Calculated properties

r2SCAN+D3(BJ) predicts that TiS2Br2 (C2/m) has a formation energy from the elements of -1.27 eV atom⁻¹. PET-OMat-S (machine-learned potential) gives In2Al4N5P (P3m1) an elastic modulus C$_{44}$ of 50.33 GPa, a ν$_{VRH}$ of 0.303, an empirically estimated Vickers hardness of 9.180 GPa, a longitudinal wave speed c$_{L}$ in a polycrystal of 6.982 km s⁻¹, a speed of sound (shear waves, polycrystal) of 3.714 km s⁻¹ and a Θ$_{D}$ (elastic) of 515.5 K.